HAlTeO5 [C2/c, #15] / DFT (PBEsol) / ΔE_f -1.56 eV/atom
Mn5Mo2 [I4/mmm, #139] / r²SCAN+rVV10 (remark: doubtful) / ΔE_f 0.20 eV/atom
CsErS2 [R-3m, #166] / MACE-MPA-0 (machine-learned potential) / ΔE_f -1.84 eV/atom
SiC [Imm2, #44] / vdW-DF2 (remark: doubtful: it includes the strain energy of another functional's geometry) / ΔE_f 0.74 eV/atom; vs measured: SiC (phase not stated): formation enthalpy = -0.338 eV/atom (298 K, marked uncertain)
In7PN4Sb2 [R3m, #160] / DFT-LDA (remark: doubtful: it includes the strain energy of another functional's geometry) / ΔE_f 0.03 eV/atom
Ba4Al [I4/m, #87] / r²SCAN+SOC / ΔE_f -0.08 eV/atom
Li3VO4 [I4/mmm, #139] / DFT (PBEsol) / ΔE_f -2.24 eV/atom
LiO8 [Cm, #8] / LAK (remark: doubtful: it includes the strain energy of another functional's geometry) / ΔE_f -0.24 eV/atom
Fe5Co3B8 [Cm, #8] / PET-OMat-S (machine-learned potential) / ΔE_f -0.36 eV/atom
NaHg2InS4 [Cm, #8] / vdW-DF3-opt2 (remark: doubtful: it includes the strain energy of another functional's geometry) / ΔE_f -0.53 eV/atom
Mo3Te4 [R-3, #148] / WC (remark: doubtful: it includes the strain energy of another functional's geometry) / ΔE_f -0.26 eV/atom
Cd2Zn2SeTe3 [P3m1] / MACE-MPA-0 (machine-learned potential) / ΔE_f -0.49 eV/atom
Ba2CuCd4Al3 [P-4m2, #115] / HSE06 hybrid DFT (remark: doubtful: it includes the strain energy of another functional's geometry) / ΔE_f -0.18 eV/atom
Y3ZrRh4 [P4/mmm, #123] / r2SCAN meta-GGA / ΔE_f -0.89 eV/atom
AsS [Fm-3m] / r²SCAN+rVV10 (remark: doubtful: it includes the strain energy of another functional's geometry) / ΔE_f 0.21 eV/atom; vs measured: AsS (β, realgar): formation enthalpy = -31 kJ/mol (298.15 K)
Zr2PdLi3Al2 [P3m1, #156] / r2SCAN meta-GGA / ΔE_f -0.15 eV/atom